Calculated properties

r²SCAN predicts that ordered Zr0.625Ti0.375Se (space group Cm) (remark: doubtful: the cell and its end members may not have kept one structure) has a mixing energy relative to TiSe and ZrSe in the Pnma structure of 9.281 meV atom⁻¹.